Simulation summary

MS2 gives Ge2As2Te5 (P-3m1) (-2.4% biaxial strain in the (0001) plane) (remark: doubtful: the gap is so narrow that the bands may be crossed or inverted) a calculated E_gap of 0.12 eV. MACE-MPA-0 (machine-learned potential) gives InAgTe2 (P-42_1m) (+3% biaxial strain in the (100) plane) a strain energy E_s of 6.546 meV/atom and an average in-plane stress (tensile positive) of 1.133 GPa.